PBEsol on r2SCAN geometries predicts that Os migration by the vacancy mechanism in Mo (space group Im-3m) (on Mo's site, paired with a vacancy of Mo) (remark: the same calculation in r2SCAN missed its lab check on differences between solutes) has an activation energy of diffusion with equilibrium vacancies of 3.84 eV and an activation energy of diffusion at a fixed vacancy concentration of 0.86 eV. DFT-r2SCAN predicts that Si migration by the vacancy mechanism in Al (space group Fm-3m) (on Al's site, paired with a vacancy of Al) (remark: this method missed its lab check on differences between solutes) has an activation energy of diffusion with equilibrium vacancies of 1.35 eV and an activation energy of diffusion at a fixed vacancy concentration of 0.62 eV. RPBE on r2SCAN geometries predicts that Ag migration by the vacancy mechanism in OsAl (space group Pm-3m) (on Os's site, paired with a vacancy of Os, rich limits set by the pure elements or spontaneous vacancies, ignoring other compounds) (remark: the same calculation in r2SCAN missed its lab check; an upper bound; diffusion in real samples may be far faster) has an activation energy of diffusion with equilibrium vacancies (Os-rich) of 3.89 eV and an activation energy of diffusion with equilibrium vacancies (Al-rich) of 3.16 eV. DFT-r2SCAN predicts that rhenium diffusion via vacancies in hexagonal hafnium diboride (space group #191) (substitutional on the Hf site, paired with a Hf vacancy, chemical potentials limited by the elemental phases or spontaneous vacancy formation, competing compounds neglected) (remark: this method missed its lab check; may not be converged with the cell's size; diffusion in real samples may be far faster) has an activation energy of diffusion with equilibrium vacancies (Hf-rich) of 9.84 eV and an activation energy of diffusion with equilibrium vacancies (B-rich) of 6.63 eV. RPBE on r2SCAN geometries predicts that iridium diffusion via vacancies in tetragonal Ru2Al3 intermetallic (space group #139) (substitutional on the Al site, paired with an Al vacancy, chemical potentials limited by the elemental phases or spontaneous vacancy formation, competing compounds neglected) (remark: the same calculation in r2SCAN missed its lab check; an upper bound; diffusion in real samples may be far faster) has an activation energy of diffusion with equilibrium vacancies (Ru-rich) of 2.31 eV and an activation energy of diffusion with equilibrium vacancies (Al-rich) of 3.44 eV. PBEsol on r2SCAN geometries gives tin diffusion via vacancies in cubic tantalum(IV) carbide (space group #225) (substitutional on the C site, paired with a C vacancy, chemical potentials limited by the elemental phases or spontaneous vacancy formation, competing compounds neglected) (remark: the same calculation in r2SCAN missed its lab check; diffusion in real samples may be far faster) an activation energy of diffusion with equilibrium vacancies (Ta-rich) of 3.08 eV and an activation energy of diffusion with equilibrium vacancies (C-rich) of 3.51 eV. optB86b-vdW on r2SCAN geometries predicts that Hf migration by the vacancy mechanism in Mo2C (space group Pbcn) (on Mo's site, paired with a vacancy of Mo, axes a < c < b, rich limits set by the pure elements or spontaneous vacancies, ignoring other compounds) (remark: the same calculation in r2SCAN missed its lab check; diffusion in real samples may be far faster) has an activation energy of diffusion with equilibrium vacancies (Mo-rich) of 5.35 eV and an activation energy of diffusion with equilibrium vacancies (C-rich) of 5.07 eV. DFT-r2SCAN predicts that sodium diffusion via vacancies in hexagonal hafnium metal (space group #194) (occupying the Hf lattice site, associated with a missing Hf atom) (remark: this method missed its lab check on differences between solutes) has an activation energy of diffusion with equilibrium vacancies of 3.46 eV and an activation energy of diffusion at a fixed vacancy concentration of 0.93 eV. PBEsol on r2SCAN geometries predicts that manganese diffusion via vacancies in cubic rhodium aluminide (space group #221) (substitutional on the Rh site, paired with a Rh vacancy, chemical potentials limited by the elemental phases or spontaneous vacancy formation, competing compounds neglected) (remark: the same calculation in r2SCAN missed its lab check; an upper bound; diffusion in real samples may be far faster) has an activation energy of diffusion with equilibrium vacancies (Rh-rich) of 5.37 eV and an activation energy of diffusion with equilibrium vacancies (Al-rich) of 3.43 eV. RPBE on r2SCAN geometries gives nickel vacancy hopping in orthorhombic dinickel silicide (space group #62) (self-diffusion, b the shortest and c the longest axis, chemical-potential range limited by precipitation of the pure elements or by vacancies forming spontaneously, without other compounds as competing phases) (remark: the same calculation in r2SCAN missed its lab check; diffusion in real samples may be far faster) an activation energy of diffusion with equilibrium vacancies (Ni-rich) of 2.12 eV and an activation energy of diffusion with equilibrium vacancies (Si-rich) of 1.35 eV. DFT-r2SCAN gives rhodium diffusion via vacancies in cubic cobalt disilicide (space group #225) (Rh on an Si site next to an Si vacancy, the lowest-energy complex having Rh shifted to Co's site, μ limits set by elemental references or spontaneous vacancies, other phases excluded) (remark: this method missed its lab check; an upper bound; a lower path may be missing; diffusion in real samples may be far faster) an activation energy of diffusion with equilibrium vacancies (Co-rich) of 2.90 eV and an activation energy of diffusion with equilibrium vacancies (Si-rich) of 3.52 eV. RPBE on r2SCAN geometries predicts that silicon vacancy hopping in cubic nickel disilicide (space group #225) (self-diffusion, μ limits set by elemental reference phases or by vacancy formation energy reaching zero, no competing compounds included) (remark: the same calculation in r2SCAN missed its lab check; an upper bound; diffusion in real samples may be far faster) has an activation energy of diffusion with equilibrium vacancies (Ni-rich) of 1.32 eV and an activation energy of diffusion with equilibrium vacancies (Si-rich) of 1.79 eV. optB86b-vdW on r2SCAN geometries predicts that lithium diffusion via vacancies in orthorhombic iridium monosilicide (space group #62) (substitutional on the Si site, paired with a Si vacancy, b < a < c setting, chemical potentials limited by the elemental phases or spontaneous vacancy formation, competing compounds neglected) (remark: the same calculation in r2SCAN missed its lab check; diffusion in real samples may be far faster) has an activation energy of diffusion with equilibrium vacancies (Ir-rich) of 2.78 eV and an activation energy of diffusion with equilibrium vacancies (Si-rich) of 4.08 eV. DFT-r2SCAN predicts that La migration by the vacancy mechanism in Nb4N3 (space group I4/mmm) (on Nb's site, paired with a vacancy of Nb, rich limits set by the pure elements or spontaneous vacancies, ignoring other compounds) (remark: this method missed its lab check; diffusion in real samples may be far faster) has an activation energy of diffusion with equilibrium vacancies (Nb-rich) of 4.86 eV and an activation energy of diffusion with equilibrium vacancies (N-rich) of 3.23 eV. DFT-r2SCAN predicts that indium diffusion via vacancies in hexagonal tantalum disilicide (space group #180) (substitutional on the Si site, paired with a Si vacancy, chemical potentials limited by the elemental phases or spontaneous vacancy formation, competing compounds neglected) (remark: this method missed its lab check; diffusion in real samples may be far faster) has an activation energy of diffusion with equilibrium vacancies (Ta-rich) of 2.06 eV and an activation energy of diffusion with equilibrium vacancies (Si-rich) of 2.75 eV. PBEsol on r2SCAN geometries gives iridium diffusion via vacancies in cubic trinickel silicide (space group #221) (substitutional on the Ni site, paired with a Ni vacancy, chemical potentials limited by the elemental phases or spontaneous vacancy formation, competing compounds neglected) (remark: the same calculation in r2SCAN missed its lab check; diffusion in real samples may be far faster) an activation energy of diffusion with equilibrium vacancies (Ni-rich) of 2.91 eV and an activation energy of diffusion with equilibrium vacancies (Si-rich) of 2.20 eV. RPBE on r2SCAN geometries predicts that Y migration by the vacancy mechanism in Pd2Si (space group P-62m) (on Pd's site, paired with a vacancy of Pd, rich limits set by the pure elements or spontaneous vacancies, ignoring other compounds) (remark: the same calculation in r2SCAN missed its lab check; diffusion in real samples may be far faster) has an activation energy of diffusion with equilibrium vacancies (Pd-rich) of 2.30 eV and an activation energy of diffusion with equilibrium vacancies (Si-rich) of 1.31 eV. RPBE on r2SCAN geometries gives cobalt diffusion via vacancies in trigonal Ni2Al3 intermetallic (space group #164) (substitutional on the Al site, paired with an Al vacancy, chemical potentials limited by the elemental phases or spontaneous vacancy formation, competing compounds neglected) (remark: the same calculation in r2SCAN missed its lab check; an upper bound; diffusion in real samples may be far faster) an activation energy of diffusion with equilibrium vacancies (Ni-rich) of 2.50 eV and an activation energy of diffusion with equilibrium vacancies (Al-rich) of 3.49 eV. RPBE on r2SCAN geometries gives scandium diffusion via vacancies in hexagonal titanium aluminum carbide Ti2AlC (space group #194) (occupying the Al lattice site, associated with a missing Al atom) (remark: the same calculation in r2SCAN missed its lab check; a structure wasn't relaxed in its final electronic state; diffusion in real samples may be far faster) an activation energy of diffusion with equilibrium vacancies (against bulk Al) of 3.70 eV. optB86b-vdW on r2SCAN geometries predicts that Fe migration by the vacancy mechanism in Ti (space group P63/mmc) (on Ti's site, paired with a vacancy of Ti) (remark: the same calculation in r2SCAN missed its lab check on differences between solutes; a lower path may be missing) has an activation energy of diffusion with equilibrium vacancies of 2.71 eV and an activation energy of diffusion at a fixed vacancy concentration of 0.53 eV. PBEsol on r2SCAN geometries gives aluminum diffusion via vacancies in hexagonal vanadium(III) nitride (space group #187) (Al on an N site next to an N vacancy, the lowest-energy complex having Al shifted to V's site, μ limits set by elemental references or spontaneous vacancies, other phases excluded) (remark: the same calculation in r2SCAN missed its lab check; a structure wasn't relaxed in its final electronic state; an upper bound; diffusion in real samples may be far faster) an activation energy of diffusion with equilibrium vacancies (V-rich) of 3.45 eV and an activation energy of diffusion with equilibrium vacancies (N-rich) of 6.20 eV. RPBE on r2SCAN geometries gives tin diffusion via vacancies in orthorhombic titanium monosilicide (space group #62) (substituting for Si, with an Si vacancy partner, cell setting b < c < a, rich conditions bounded by the elemental phases or by spontaneous vacancy formation, other compounds neglected) (remark: the same calculation in r2SCAN missed its lab check; diffusion in real samples may be far faster) an activation energy of diffusion with equilibrium vacancies (Ti-rich) of 3.83 eV and an activation energy of diffusion with equilibrium vacancies (Si-rich) of 5.31 eV. optB86b-vdW on r2SCAN geometries predicts that palladium diffusion via vacancies in hexagonal titanium carbosilicide (space group #194) (occupying the Si lattice site, associated with a missing Si atom) (remark: the same calculation in r2SCAN missed its lab check; diffusion in real samples may be far faster) has an activation energy of diffusion with equilibrium vacancies (against bulk Si) of 3.04 eV. optB86b-vdW on r2SCAN geometries gives copper diffusion via vacancies in cubic Mo3Al intermetallic (space group #223) (substitutional on the Mo site, paired with a Mo vacancy, chemical potentials limited by the elemental phases or spontaneous vacancy formation, competing compounds neglected) (remark: the same calculation in r2SCAN missed its lab check; an upper bound; diffusion in real samples may be far faster) an activation energy of diffusion with equilibrium vacancies (Mo-rich) of 5.51 eV and an activation energy of diffusion with equilibrium vacancies (Al-rich) of 5.20 eV.